Simulation summary

| Compound | Space group | Method | Result |
|---|---|---|---|
| Hf₂ZrC₂N | P3m1, No. 156 | PET-MAD-S 1.6 (machine-learned potential) | shear modulus (VRH average) 164.1 GPa; VRH-averaged elastic modulus E 396.7 GPa; elastic stiffness constant C11 441.5 GPa; elastic stiffness constant C12 115.7 GPa; elastic stiffness constant C13 129.2 GPa; elastic stiffness constant C33 415.1 GPa |
| Ba3ZrTi2O9 | P-3m1 | GGA-PBEsol | shear modulus (VRH average) 108.5 GPa; VRH-averaged elastic modulus E 269.3 GPa; elastic stiffness constant C11 318.7 GPa; elastic stiffness constant C12 101.7 GPa; elastic stiffness constant C13 100.8 GPa |